First-principles data

- gaseous AlCl2(OPh), name: dichloro(phenoxo)aluminium: ωB97M-V without VV10//ωB97X-D3(BJ) μ_tot 1.06 D
- pair of neutral Fe and Ta atoms in vacuum, lowest-energy state found, μ > 0 for Ta(δ+) polarity: scalar-relativistic r2SCAN dipole moment at R = 0.7 Å 2.62 D, dipole moment at R = 0.8 Å 0.63 D, dipole moment at R = 0.9 Å 0.69 D, dipole moment at R = 1 Å 0.70 D, dipole moment at R = 1.1 Å 0.68 D, dipole moment at R = 1.2 Å 0.65 D
- gaseous ReF6: PBE0-D3(BJ) (remark: spin-orbit coupling is treated only roughly) molecular dipole 0.00 D, energy of the highest-lying occupied molecular orbital -8.78 eV, computed E_gap (HOMO-LUMO) 2.84 eV, E_ZPVE 34.8 kJ/mol, S°_298 370 J/(mol K), harmonic IR peak position of the most intense band 731 cm-1
- gaseous Pt(NH2)2Cl2(CO): ωB97X-D3(BJ) μ_tot 1.24 D